DFT results

perovskite-type BaTiO3 in which lanthanum replaces 4 of the barium atoms and gallium replaces 4 of the titanium atoms in 8 formula units, one special quasirandom structure, stress-free, SG Cc, pseudocubic axes a ≤ b ≤ c, single domain, 0 K, clamped / LDA (remark: the same calculation in r2SCAN+rVV10 missed its lab check) / lowest principal static k-value: 56.8 / intermediate principal static dielectric constant: 60.9 / largest principal zero-frequency dielectric constant: 71.2
coherent, periodic (110) multilayer of perovskite-phase SrTiO3 and SrHfO3, layering 1/3 (cation planes), stress-free, SG P21, pseudocubic frame with a ≤ b, single-domain, 0 K, clamped lattice / LDA (remark: not checked against measurements; the cell is polar, so this may be a frozen ferroelectric's response; omits the quantum motion that keeps real SrTiO3 non-polar) / lowest principal static k-value: 27.7 / intermediate principal static dielectric constant: 33.1 / largest principal zero-frequency dielectric constant: 37.1
layered perovskite Sr4Ti3O10 (Ruddlesden-Popper type) with Zr occupying 2 of the Ti sites in every 2 formula units, most stable configuration found, fully relaxed (zero stress), space group P21/c, RP cell axes ordered a ≤ b, single domain, clamped, 0 K / GGA-PBEsol (remark: the same calculation in r2SCAN+rVV10 missed its lab check; the Ruddlesden-Popper cell can't hold tilts that may lower it; functionals disagree over twofold along one direction) / lowest principal static k-value: 28.2 / intermediate principal static dielectric constant: 71.6 / largest principal zero-frequency dielectric constant: 87.4
rutile TiO2 with 1 Nd for Ti and 1 Ta for Ti in 16 formula units, lowest arrangement found, stress-free, space group Cm, the ideal rutile cell's axes a ≤ b, single domain at 0 K and fixed strain / LDA (remark: the same calculation in r2SCAN+rVV10 missed its lab check; the rutile cell is partly reconstructed; the rutile cell can't hold a distortion that may lower it; the cell is polar, so this may be a frozen ferroelectric's response; undoped rutile TiO2 comes out much too soft) / lowest principal static k-value: 151 / intermediate principal static dielectric constant: 310 / largest principal zero-frequency dielectric constant: 369
coherent periodic TiO2/SiO2 multilayer in the anatase structure with (100)-oriented layers, 2 and 2 cation planes in turn, stress-free, space group P2/m, the ideal anatase cell's axes, single domain at 0 K and fixed strain / r²SCAN+rVV10 with PBEsol's Born charges and ε∞ (remark: this method missed its lab check) / lowest principal static k-value: 10.9 / intermediate principal static dielectric constant: 14.6 / largest principal zero-frequency dielectric constant: 24.4
perovskite-type SrTiO3 in which barium replaces 6 of the strontium atoms and hafnium replaces 6 of the titanium atoms in 8 formula units, one SQS configuration, stress-free cell, SG Cm, axes ordered a ≤ b ≤ c (pseudocubic), single domain, 0 K, fixed strain / GGA-PBEsol (remark: the same calculation in r2SCAN+rVV10 missed its lab check; the cell is polar, so this may be a frozen ferroelectric's response; omits the quantum motion that keeps real SrTiO3 non-polar) / lowest principal static k-value: 39.6 / intermediate principal static dielectric constant: 62.1 / largest principal zero-frequency dielectric constant: 69.9
rutile TiO2 with 1 Er for Ti and 1 Ta for Ti in 16 formula units, lowest arrangement found, stress-free, space group Cm, the ideal rutile cell's axes a ≤ b, single domain at 0 K and fixed strain / LDA (remark: the same calculation in r2SCAN+rVV10 missed its lab check; the rutile cell can't hold a distortion that may lower it; a very soft mode makes the permittivity uncertain along one axis; functionals disagree on how polar it is; the cell is polar, so this may be a frozen ferroelectric's response; undoped rutile TiO2 comes out much too soft) / lowest principal static k-value: 223 / intermediate principal static dielectric constant: 510 / largest principal zero-frequency dielectric constant: 1310
perovskite SrZrO3:Mg,W (1 Mg_Zr + 1 W_Zr per 8 f.u.), lowest-energy ordering found, zero-stress cell, space group P-1, pseudocubic lattice parameters a ≤ b ≤ c, single domain at 0 K under fixed strain / GGA-PBEsol (remark: the same calculation in r2SCAN+rVV10 missed its lab check; its force constants are noisier than usual) / lowest principal static k-value: 36.0 / intermediate principal static dielectric constant: 47.1 / largest principal zero-frequency dielectric constant: 57.1
perovskite SrTiO3 with 4 Ba for Sr in 8 formula units, one quasi-random cell, (111) film at -2% biaxial strain, space group Cc, pseudocubic axes a ≤ b ≤ c, single domain at 0 K and fixed strain / r²SCAN+rVV10 with PBEsol's Born charges and ε∞ (remark: this method missed its lab check; functionals disagree over twofold along one direction; functionals disagree on whether it's polar; for one orientation of the dopants; the cell is polar, so this may be a frozen ferroelectric's response; omits the quantum motion that keeps real SrTiO3 non-polar) / lowest principal static k-value: 146 / intermediate principal static dielectric constant: 154 / largest principal zero-frequency dielectric constant: 159
perovskite SrZrO3 with 2 Ga for Zr and 1 O vacancy in 8 formula units, lowest arrangement found, stress-free, space group Amm2, pseudocubic axes a ≤ b ≤ c, single domain at 0 K and fixed strain / GGA-PBEsol (remark: the same calculation in r2SCAN+rVV10 missed its lab check; the cell is polar, so this may be a frozen ferroelectric's response; its symmetry isn't settled) / lowest principal static k-value: 24.9 / intermediate principal static dielectric constant: 37.2 / largest principal zero-frequency dielectric constant: 49.3
8-formula-unit perovskite CaTiO3 cell containing 1 Sc in place of Ti and 1 H on interstitial sites, lowest-energy configuration found, zero stress, space group P1, pseudocubic axes a ≤ b ≤ c, single-domain response at 0 K and constant strain / r²SCAN+rVV10 with PBEsol's Born charges and ε∞ (remark: this method missed its lab check; the cell is polar, so this may be a frozen ferroelectric's response; r2SCAN+rVV10 overestimates undoped CaTiO3's permittivity) / lowest principal static k-value: 55.0 / intermediate principal static dielectric constant: 92.2 / largest principal zero-frequency dielectric constant: 155
perovskite-type BaTiO3 in which strontium replaces 4 of the barium atoms and zirconium replaces 4 of the titanium atoms in 8 formula units, single quasirandom supercell, lattice fixed at its zero-stress parameters, P1 symmetry, a ≤ b ≤ c in pseudocubic notation, single-domain state at 0 K / LDA (remark: the same calculation in r2SCAN+rVV10 missed its lab check; the cell is polar, so this may be a frozen ferroelectric's response) / lowest principal static k-value: 53.8 / intermediate principal static dielectric constant: 61.4 / largest principal zero-frequency dielectric constant: 73.4
perovskite-phase NaTaO3, (001)-oriented film, +2% biaxial strain, Cm, a_pc ≤ b_pc, single-domain, 0 K, clamped / GGA-PBEsol (remark: the same calculation in r2SCAN+rVV10 missed its lab check; a very soft mode makes the permittivity uncertain normal to the film; the cell is polar, so this may be a frozen ferroelectric's response; the soft mode is very sensitive to the pseudopotentials) / lowest principal static k-value: 83.7 / intermediate principal static dielectric constant: 106 / largest principal zero-frequency dielectric constant: 520
8-formula-unit perovskite BaZrO3 cell containing 1 Y in place of Zr and 1 H on interstitial sites, lowest-energy configuration found, zero stress, space group P1, pseudocubic axes a ≤ b ≤ c, single-domain response at 0 K and constant strain / LDA (remark: the same calculation in r2SCAN+rVV10 missed its lab check; the cell is polar, so this may be a frozen ferroelectric's response) / lowest principal static k-value: 37.9 / intermediate principal static dielectric constant: 43.4 / largest principal zero-frequency dielectric constant: 53.8
a (111) superlattice of perovskite CaTiO3 and CaHfO3, 2 and 2 cation planes in turn, stress-free, space group Pc, pseudocubic axes a ≤ b ≤ c, single domain at 0 K and fixed strain / LDA (remark: the same calculation in r2SCAN+rVV10 missed its lab check; r2SCAN+rVV10 overestimates undoped CaTiO3's permittivity) / lowest principal static k-value: 49.4 / intermediate principal static dielectric constant: 57.4 / largest principal zero-frequency dielectric constant: 65.4
perovskite-phase KNbO3, (111)-oriented film under -2% biaxial strain, space group R3m, pseudocubic axes with a ≤ b ≤ c, single domain, 0 K, constant strain / r²SCAN+rVV10 with PBEsol's Born charges and ε∞ (remark: this method missed its lab check; the cell is polar, so this may be a frozen ferroelectric's response) / lowest principal static k-value: 38.7 / intermediate principal static dielectric constant: 58.1 / largest principal zero-frequency dielectric constant: 58.1